Calculated properties

| Formula | Symmetry | Case | Method | Remark | Result |
|---|---|---|---|---|---|
| reaction Rh(MeCp)(chd)* → Rh(cyclo[C(CH2)CHCHCHCH])(chd)* + H* on Rh(211) precovered with 1.7 (MeCp) per nm² | - | 1.78 nm² cell, chd: 1,3-cyclohexadiene | harmonic transition-state theory on RPBE//rev-vdW-DF2 | an adsorbed state may be short-lived; the layer has a lower arrangement that the search missed; may be too fast, as any rise to the separated fragments isn't counted; the reactant is unbound in this method, so this means little | log10(kf/s⁻¹) at 200 °C 7.5; log10(kf/s⁻¹) at 300 °C 8.4; log10(kf/s⁻¹) at 400 °C 9.1 |
| reaction RuCp2* → Ru(Cp)* + (Cp)* on Ru(10-15) precovered with 8.9 NH per nm² | - | 1.69 nm² of surface per periodic cell | harmonic transition-state theory on RPBE//rev-vdW-DF2 | may be too fast, as any rise to the separated fragments isn't counted; the reactant is unbound in this method, so this means little | log10(kf/s⁻¹) at 200 °C -25.6; log10(kf/s⁻¹) at 300 °C -19.1; log10(kf/s⁻¹) at 400 °C -14.6 |
| β-silicon nitride | - | Re atom occupying a Si lattice site (Re(Si)), charge +1, spin 1, about Cs symmetry, nucleus: Si with 4 N at 1.71 to 1.74 Å, 3.01 Å from the atom with the most spin, mean of 2 alike | PBEsol on HSE06 geometries | the isotropic part lacks core polarization | Si-29 contact hyperfine constant -12.4 MHz; axial spin-dipolar term b of the ²⁹Si A-tensor (A∥ = a_iso + 2b) -1.28 MHz |
| niobium monocarbide | No. 225 | Oᵢ diffusion, lowest-energy state has O occupying a C site with that C displaced, O₂ partial pressure 1 bar, assuming dilute solution and no compound | RPBE + harmonic transition-state theory on rescaled r2SCAN geometries and vibrations | not checked against measurements; the defect's cell may have distorted, which slightly raises its energy; reaching this path from the most stable site may cost more | base-10 logarithm of the permeability in atoms per meter per second at 100 °C -25.9; base-10 logarithm of the permeability in atoms per meter per second at 400 °C -6.4; base-10 logarithm of the permeability in atoms per meter per second at 800 °C 2.7 |
| aminated monoclinic HfO₂(001) with surface densities of 3.8 bridging NH₂/nm² and 3.8 bridging OH/nm² | - | band of the scissor of NH2 bonded to two Hf (one mode per cell) at the reacting site before the step N-H* + SiMe3(NMe2) → N-SiMe3* + HNMe2, cell covering 1.1 square nanometres | GGA-PBEsol | such values missed their lab check in r2SCAN+rVV10 | harmonic vibrational frequency 1485 cm⁻¹ |
| Si(100)-(2×1) slab fully Cl-capped at the dimers, one Cl per dimer atom | - | etch step (*Si)SiCl3 + F(g) → *Si• + SiCl3F(g) (F• breaking the last Si-Si back bond; once the site has reacted with 2 Cl2), simulation cell with a 1.18 nm² cross-section parallel to the surface | RPBE//r2SCAN+rVV10 | not checked against measurements; includes the strain of a crowded layer | net reaction energy including product desorption, relative to the separated reactants -7.89 eV; ΔE_rxn (separated reactants → adsorbed products, before desorption) -7.70 eV; reaction energy of the product desorption step -0.19 eV |
| Lu-doped polar orthorhombic Hf₀.₅Zr₀.₅O₂ (Pca2₁) with Lu on 6.25% of cation sites and charge-compensating vacancies on 1.56% of O sites | - | (001) film, -2% biaxial strain, Hf₁₅Zr₁₅Lu₂O₆₃ SQS cell, homogeneous polarization switching via Pbcm with O crossing the cation planes | r2SCAN+rVV10 | - | mean anion–cation relative displacement 0.697 angstrom; Z* of an anion averaged over its travel -1.97 e |
| clean CoSi₂(111) surface with Si–Co–Si trilayer termination | - | N atom (bonded to 2 N, and to Co of the surface) of intact adsorbed benzotriazole, coverage = 0.91/nm2 | r2SCAN on r2SCAN+rVV10 geometries | - | Q_Bader of N (ground state) -0.18 e; Bader charge on N in the core-hole state, including the charge of the hole -0.52 e; increase in the adsorbate's Bader electron population with the core hole (an overestimate of the charge transfer) 1.08 |
| near-interface N vacancy in Si₃N₄/GaN(1-100) | - | distance to interface 2 = 1.3 Å, in a-Si₃N₄, Si coordination number 3 | TASK | one site in one model; the defect moves or rebonds away from this site; not converged with the cell's size; the same calculation in HSE06 missed its lab check | +3/+1 CTL relative to the GaN VBM 1.56 eV |
| molybdenum monocarbide | No. 187 | Fe in solid solution, chemical potentials bounded by the elemental phases or spontaneous vacancy formation, competing compounds not considered | PBEsol on r2SCAN geometries | not checked against measurements | Mo-rich equilibrium activation enthalpy of interstitial diffusion, with its most stable site as the zero of energy 5.27 eV; C-rich equilibrium activation enthalpy of interstitial diffusion, with its most stable site as the zero of energy 5.72 eV |
| RuCp2 adsorbed on α-cristobalite SiO2(101) with 4.9 Cl per nm² | - | molecular adsorbate, areal density 0.61 nm⁻² | HSE06-D3//r2SCAN+rVV10 | not checked against measurements | adsorption energy, defined as E(adsorbate/surface) − E(surface) − E(free adsorbate) -0.52 eV |
| molybdenite (molybdenum disulphide) | No. 194 | F atom occupying a S lattice site complexed with a N atom occupying a S lattice site (F(S)–N(S)), 2H polytype, at the measured lattice, charge 0, C3v symmetry, local vibrational mode: the 2nd highest of 3, 2-fold degenerate | r²SCAN | - | mode kinetic energy fraction on the defect N 0.92; kinetic energy fraction of the mode localised on the largest contributor of the 3 Mo neighbours at 1.97 Å from the defect N 0.02; 2nd largest fractional contribution to the mode kinetic energy among the 3 Mo neighbours 1.97 Å away from the N of the defect 0.02; fraction of the mode's kinetic energy on a Mo atom 1.97 Å from the defect's N atom (3rd largest fraction among 3 such atoms) 0.02 |
| hydroxylated α-Al₂O₃(0001) slab bearing 15.3 bridging OH per square nanometer of surface | - | band of the bend of OH bonded to three Al (the lower in wavenumber of 2 such; one mode per cell) at the reacting site after the step O-SiMe3* + AlMe3 → O-AlMe2* + SiMe4 (earlier: SiMe3(NMe2) binds at O-H and loses NMe2 as HNMe2), cell covering 1.4 square nanometres | GGA-PBEsol | not checked against measurements; the product may have lower forms; less sure, as it couples to atoms that were held | IR intensity per cell with the field normal to the surface 17 km/mol |
| ordered Hf₀.₅Zr₀.₅O₂ | No. 7 | Al atom occupying a Hf lattice site complexed with a F atom occupying an O lattice site (Al(Hf)–F(O)), polar orthorhombic polymorph, (001) planes occupied alternately by hafnium and zirconium, net charge -1, electron spin 1/2, at the oxygen position averaging 2.11 Å from 2 Hf and 1 Zr, symmetry close to C1 | HSE06 | - | sum of Al atomic spin populations 0.00 electrons; sum of F atomic spin populations 0.01 electrons; sum of Hf atomic spin populations 0.12 electrons; sum of O atomic spin populations 0.30 electrons; sum of Zr atomic spin populations 0.58 electrons |
| layered hexagonal (held flat) GaN with Mg on 8.33% of the cation sites and Ge on 8.33% of the cation sites | - | stress-free, one quasi-random Ga40Mg4Ge4N48 cell | LDA | not checked against measurements | a-axis lattice parameter 3.300 angstrom; unit-cell parameter c 4.600 angstrom |
| zinc-blende GaAs | F-43m | Zn on Ga's site next to a vacancy of As, net spin 0 μB at charge 0 and 1 μB at charge -1, in a metastable form at charge 0 | DD-r2SCAN | one charge is never the lowest (negative U); such values missed their lab check | Franck–Condon relaxation energy in charge state 0 after a vertical transition from charge state -1 0.39 eV; Huang–Rhys factor for lattice relaxation after the charge-state change -1 → 0, evaluated in charge state 0 32; ħω_eff, charge state q = 0, along the 0/-1 configuration coordinate 12 meV; Franck–Condon relaxation energy in charge state -1 after a vertical transition from charge state 0 0.50 eV; Huang–Rhys factor for lattice relaxation after the charge-state change 0 → -1, evaluated in charge state -1 39; ħω_eff, charge state q = -1, along the 0/-1 configuration coordinate 13 meV |
| gas-phase dissociative ionization e⁻ + NbF5(NMe3) → NbF5 + NMe3⁺ + 2 e⁻ | - | - | ωB97M-V//ωB97X-D3(BJ) | not checked against measurements | 0 K thermochemical threshold energy 9.05 eV |
| p(2×2) asymmetric-dimer phase of clean Si₀.₅Ge₀.₅(100) | - | N atom (bonded to 2 C and Hf; one of 2 alike) of intact adsorbed Hf(NMe2)4, coverage = 0.82/nm2 | r2SCAN on r2SCAN+rVV10 geometries | one random arrangement of the alloy; a bond of the surface opens | Q_Bader of N (ground state) -1.26 e; Bader charge on N in the core-hole state, including the charge of the hole -1.19 e; increase in the adsorbate's Bader electron population with the core hole (an overestimate of the charge transfer) 0.31 |
| a single Nb adatom on Au(111) | - | - | transition-state theory on r2SCAN+rVV10 | this method missed its lab check on barriers; the adatom is metastable, as it's lower once it enters or rearranges the surface; only a scale, as the barrier is under 3 kT | adatom hop rate per path along the easy diffusion direction at 25 °C 1e+12 s⁻¹; adatom hop rate per path along the easy diffusion direction at 100 °C 1.3e+12 s⁻¹; adatom hop rate per path along the easy diffusion direction at 250 °C 1.7e+12 s⁻¹; adatom hop rate per path along the easy diffusion direction at 400 °C 2e+12 s⁻¹ |
| aniline adsorbed on AlN(10-10), with one OH on each top Al and one H on each top N | - | molecular adsorbate, areal density 1.08 nm⁻² | r2SCAN+rVV10 | the surface is metastable, as it has a lower form | shortest O-H···N hydrogen bond length, from surface H to acceptor N 1.82 angstrom; largest change in N-H bond length on adsorption 0.013 angstrom |
| ordered inverse spinel zinc orthostannate | No. 91 | Pd interstitial (Pdᵢ) | HSE06 | a lower state may be missing; this method missed its lab check on levels | zero-phonon line energy E_ZPL for capture of a hole by the defect with charge +1 1.97 eV; lattice relaxation energy for hole capture by the +1 charge state 1.97 eV |
| diffusion of the pair of substitutional Cu and a vacancy on Al sites along the Σ5 (310)[001] symmetric tilt grain boundary in CsCl-type RhAl | - | - | RPBE | not checked against measurements | ΔE_seg (reference: same defect in bulk RhAl, negative = segregation favored) -0.23 eV |
| rhombohedral perovskite LAO | - | F atom occupying an O lattice site complexed with a N atom occupying an O lattice site (F(O)–N(O)), energetically preferred configuration in each charge state | HSE06 | rough, as the host's stress is far from linear; not checked against measurements | formation energy change ΔE_form of the defect in charge state 0 for a -1.5% hydrostatic change in cell volume 61 meV; formation energy change ΔE_form of the defect in charge state 0 for a +1.5% hydrostatic change in cell volume -62 meV; formation energy at +2% (001) biaxial strain relative to the unstrained crystal, q = 0 -123 meV; strain-induced shift in formation energy for the lowest-energy defect orientation, uniaxial stress along [100], -1% strain, q = 0 -37 meV; strain-induced shift in formation energy for the lowest-energy defect orientation, uniaxial stress along [100], +1% strain, q = 0 -30 meV |
| amorphous In-Ga-Zn oxide (In:Ga:Zn = 2:1:2) | - | O atom (neighbours Ga at 1.83 Å (which has 4 O), Ga at 1.93 Å (5 O), In at 2.30 Å (5 O), In at 2.58 Å (7 O)), defect-free, quenched sample 5 | HSE06 ΔSCF on r2SCAN geometries | not checked against measurements; a learned potential made the glass | O 1s core-level binding energy shift relative to the O average in the defect-free film 0.39 eV |
| hydroxylated (0001) surface of wurtzite ZnO with 5.6 bridging OH groups per nm² | - | Cl atom (bonded to Zn of the surface; accepting an H bond from O) of reacted SiHCl3 (split into Cl2HSi (on O) and Cl (on Zn)), coverage = 0.92/nm2 | r2SCAN ΔSCF on r2SCAN+rVV10 geometries | its lab check passed, but had no case like this; the slab has an unscreened polarization field; the slab's own field lowers the top's lines by roughly 0.2 eV against the substrate's; other products may be lower | Cl 2p3/2 BE (vs. E_vac of the adsorbate-free surface, one-point calibration to experiment) 201.28 eV |
| AlH(CH₃)Cl on the Al-terminated (100) surface of NiAl | - | - | rev-vdW-DF2 | - | adsorption zero-point energy difference, adsorbed minus free state 0.05 eV; net adsorbate charge (Bader partitioning of the electron density) -1.19 e; change in work function due to adsorption of one adsorbate per 1.0 nm² 0.03 eV; top harmonic vibrational frequency of the adsorbed species 3019 cm⁻¹ |
| Ru₂Al₃ | No. 139 | Mg diffusion via vacancies, substitutional on the Ru site, paired with V_Ru | RPBE on r2SCAN geometries | not checked against measurements; an upper bound; activation energies built on it missed their lab check | barrier to migration parallel to the (001) plane 2.94 eV; upper bound on the 3D migration barrier 5.97 eV; maximum saddle-point energy of the dopant-moving jumps, with the lowest dopant–vacancy pair as zero 2.05 eV |
| β-Ga₂O₃(010), hydroxylated, terminal OH 5.8 nm⁻², bridging OH 5.8 nm⁻² | - | reaction O-In(acac)2* + H2O → O-In(OH)(acac)* + Hacac (co-reactant's ligand exchange; following O-H* + In(acac)3 → O-In(acac)2* + Hacac; the grafted In is bonded to one O and two OH of the surface), cell cross-section 1.37 nm² parallel to the surface | rev-vdW-DF2//r2SCAN+rVV10 | r2SCAN+rVV10 missed its lab check on barriers; a higher saddle may lie on the way; a lower path may exist; the barrier may be largely the molecule's release from another site; the reference surface relaxed to a lower form | activation barrier, largest rise from a minimum to a saddle 1.56 eV; transition state energy with respect to the isolated reactants 0.60 eV; ΔE‡_rev (referenced to an intermediate) 0.45 eV |
| the aqueous cleavage of the Si-Br bond of Si(SiH3)3-Br (a cluster model of silicon after a halogen's etch) by OH⁻ | - | no further explicit waters, etchant at 1 mol/L, direct path with no adduct | PBE0-D3(BJ)/SMD//B3LYP-D4 | this method missed its lab check; with so few waters the separated reactants lie too high, so the etchant seems too reactive | Gibbs free energy of the reactant complex relative to the separated reactants at 25 °C 18.2 kJ mol⁻¹; ΔG of the product complex vs. separated reactants (25 °C) -134.0 kJ mol⁻¹ |
| the gas-phase protolysis ScCp3 + CH3OH → Sc(CH3O)Cp2 + CpH | - | - | PBE0-D3(BJ)//ωB97X-D3(BJ) | the same calculation in ωB97M-V missed its lab check on transition metals' reaction enthalpies | enthalpy of reaction at 298 K -42.2 kJ mol⁻¹ |
| tetragonal PbTiO3 | P4mm | Se on O's site, on the 1b site with 1 Ti neighbours at a mean 1.76 Å | G0W0 from r2SCAN + r2SCAN relaxation energies | an unsure finite-size correction; the host's gap is unsure; a doubtful quasiparticle; not converged with the cell's size; not checked against measurements | (+1/+6) defect level above the top of the valence band 0.60 eV |
| single W adatom on a coherently strained Mo bilayer on a substrate of Ta(110) | - | - | GGA-PBEsol | the same calculation in r2SCAN+rVV10 missed its lab check on metal adatoms; the added element's arrangement is assumed | E_ads (vs. isolated atom, negative = bound) -7.231 eV |